DFT results

r2SCAN meta-GGA predicts that Fr2CuAgTiSe4 in C222 (same cell size and shape as Fr2CuAgTiTe4) (remark: without LO-TO splitting) has a maximum zone-center phonon frequency (no LO-TO splitting) of 316 cm⁻¹.
DFT (PBEsol) predicts that CsKS2 in Imm2 (remark: without LO-TO splitting) has a maximum zone-center phonon frequency (no LO-TO splitting) of 481 cm⁻¹.
PET-OMat-S (machine-learned potential) predicts that NbRh2Al3 in P4/mmm (remark: without LO-TO splitting) has a maximum zone-center phonon frequency (no LO-TO splitting) of 373 cm⁻¹.
Stillinger-Weber (force field) gives CdZn2STe2 in I-4m2 (uniaxial ε_[001] = +3%, ε⊥ = 0) (remark: without LO-TO splitting) a maximum zone-center phonon frequency (no LO-TO splitting) of 397 cm⁻¹.
PET-OMAD-S (machine-learned potential) gives TaRh in P4/mmm (remark: without LO-TO splitting) a maximum zone-center phonon frequency (no LO-TO splitting) of 193 cm⁻¹.
DFT (PBEsol) predicts that Sr5MgS6 in C2/m (remark: without LO-TO splitting) has a maximum zone-center phonon frequency (no LO-TO splitting) of 260 cm⁻¹.
HSE06 hybrid DFT predicts that L12 ScRh3 (remark: without LO-TO splitting) has a maximum zone-center phonon frequency (no LO-TO splitting) of 241 cm⁻¹.
r2SCAN meta-GGA gives ScGaAl2N4 in P-42m (+0.5% biaxial strain in the (001) plane) (remark: without LO-TO splitting) a maximum zone-center phonon frequency (no LO-TO splitting) of 715 cm⁻¹.
PET-MAD-S 1.6 (machine-learned potential) predicts that FrNbN2 in Fd-3m (remark: without LO-TO splitting) has a maximum zone-center phonon frequency (no LO-TO splitting) of 1019 cm⁻¹.
MACE-MPA-0 (machine-learned potential) gives In3GaP2Sb2 in C2 ((100) plane strained biaxially by +2%) (remark: without LO-TO splitting) a maximum zone-center phonon frequency (no LO-TO splitting) of 309 cm⁻¹.
PET-OMat-S (machine-learned potential) predicts that C49 hafnium disilicide in Cmcm (remark: without LO-TO splitting) has a maximum zone-center phonon frequency (no LO-TO splitting) of 421 cm⁻¹.
DFT (PBEsol) gives MnIrCoGe in F-43m (at 6 gigapascals) (remark: without LO-TO splitting) a maximum zone-center phonon frequency (no LO-TO splitting) of 263 cm⁻¹.
N12 gives CsYRuH6 in F-43m (remark: without LO-TO splitting) a maximum zone-center phonon frequency (no LO-TO splitting) of 1722 cm⁻¹.
r2SCAN meta-GGA predicts that L12 Fe3Ga (under +4.5% shear between [001] and [110]) (remark: without LO-TO splitting) has a maximum zone-center phonon frequency (no LO-TO splitting) of 314 cm⁻¹.
DFT (PBEsol) predicts that Hg3ZnS4 in Amm2 (at 2 GPa) (remark: without LO-TO splitting) has a maximum zone-center phonon frequency (no LO-TO splitting) of 315 cm⁻¹.
PET-MAD-S 1.6 (machine-learned potential) predicts that TaVMoRu in P4mm (under biaxial strain of +1.5% in the (100) plane, other dimensions fixed) (remark: without LO-TO splitting) has a maximum zone-center phonon frequency (no LO-TO splitting) of 270 cm⁻¹.